Computed values

rigid-ion Morse (force field) gives orthorhombic perovskite O3SnSr (Pnma) (+1% uniaxial deformation along [010]) a strain energy E_s of 0.787 meV per atom and a uniaxial normal stress (compression negative) of 1.887 GPa. LDA gives a free-standing 2D crystal of S2Sn (under an in-plane biaxial strain of +3%) a calculated lowest direct band-gap energy E_dir of 1.737 eV. HSE06@PBE predicts that Ca5O6Zn (P-6m2) (biaxially strained by +3% in the (0001) plane, cell otherwise fixed) has a calculated band gap of 3.58 eV. LDA predicts that I2NaTl (P4/mmm) (remark: without LO-TO splitting) has a highest phonon wavenumber at q = 0 (without LO–TO splitting) of 118 1/cm. HSE06+D3(BJ) predicts that Se (P3121) has a calculated band gap of 1.11 eV. In experiments on it, the band gap is 1.8 eV (grey (trigonal)). PET-OMat-S (machine-learned potential) gives AsBrCa2 (P-6m2) an E_form of -1.43 eV/atom. PBEsol gives rock-salt ZnS (Fm-3m) a bulk modulus K of 101 GPa. In experiments on it, the bulk modulus is 85 GPa (high-pressure phase, powder, isothermal, extrapolated to zero pressure, derivative assumed 4, static compression). PBE+U predicts that Cu2Li2MnO4 (Cmcm) has a lattice parameter along the a axis of 8.616 Å, a b of 6.993 Å and a unit-cell edge length c of 6.444 Å. LDA predicts that 3R-GaSe (-1.5% biaxial strain parallel to (0001)) has a strain energy E_s of 4.167 meV per atom and a mean in-plane stress σ_∥ (positive = tensile) of -1.949 GPa. PET-MAD-S 1.6 (machine-learned potential) predicts that Ba2S4Sn (Ama2) has a VRH shear modulus G of 15.33 GPa, an E_VRH of 39.50 GPa, a Poisson's ratio ν_H in the Hill approximation of 0.288, a longitudinal sound velocity v_l (polycrystalline) of 3.580 km/s, a transverse sound velocity v_t of the polycrystalline aggregate of 1.953 km/s and an elastic Debye temperature θ_D of 206.9 K. PBE+D3(BJ) predicts that S4Se2Sn2Ti (P-3m1) (remark: doubtful: the gap is so narrow that the bands may be inverted) has an effective mass of electrons of 0.88 m₀. PBEsol predicts that a free-standing 2D crystal of Cl2Mg has a calculated lowest direct band-gap energy E_dir of 6.040 eV. vdW-DF-C09 gives Ba3O9SnTi2 (Pmm2) an effective mass of electrons of 0.71 m₀. PBEsol gives Cl6Cu2Re (R-3) (remark: not the ground state) a directionally averaged hole effective mass (harmonic mean) of 1.732 m₀ and a largest local spin magnetic moment μ_spin of 2.280 Bohr magnetons. PBEsol gives Co5Fe3 (Amm2) (-1.2% biaxial strain parallel to (001)) a largest local spin magnetic moment μ_spin of 2.423 Bohr magnetons, a strain energy E_s of 2.292 meV per atom and a mean in-plane stress σ_∥ (positive = tensile) of -2.562 GPa. PBE predicts that InAlP2 (P-4m2) (+1% uniaxial strain along [110]) has a strain energy E_s of 0.472 meV per atom and a uniaxial normal stress (compression negative) of 0.716 GPa.